Calculated properties

With DFT (r2SCAN), we obtain for Mn on Ta's site in Ta3N5 (Cmcm) (on the 8f site with 6 N neighbours at a mean 2.09 Å) a Bader charge on Mn for defect charge state q = +1 of 1.75 e, a Bader charge on Mn for defect charge state q = -1 of 1.73 e and a Bader charge on Mn for defect charge state q = -2 of 1.60 e.

With r²SCAN+rVV10, we obtain for a top Mn atom (originally bonded to 5 Cl) carrying 2 CNCH3 on MnCl2(10-14) (1.58 nm² cell) (remark: a state may be metastable) a Bader charge q of the manganese atom of 1.45 e, a total Bader charge of the ligands of 0.11 e, an outward displacement of the Mn atom of 0.32 angstrom, a shortest Mn-surface bond distance, d_min of 2.44 angstrom and a residual coordination number of the Mn atom to the surface of 4.

With DFT (r2SCAN), we obtain for interstitial Mn in ZrSiO4 (I41/amd) a Bader charge on Mn for defect charge state q = +4 of 1.93 e, a Bader charge on Mn for defect charge state q = +3 of 1.74 e, a Bader charge on Mn for defect charge state q = +2 of 1.45 e, a Bader charge on Mn for defect charge state q = +1 of 1.14 e, a Bader charge on Mn for defect charge state q = 0 of 0.96 e and a Bader charge on Mn for defect charge state q = -3 of -0.12 e.

With DFT (r2SCAN), we obtain for interstitial Mn in Zn4SeS3 (P-43m) (an ordered alloy) a Bader charge on Mn for defect charge state q = +2 of 1.13 e, a Bader charge on Mn for defect charge state q = +1 of 0.89 e, a Bader charge on Mn for defect charge state q = 0 of 0.58 e and a Bader charge on Mn for defect charge state q = -1 of 0.81 e.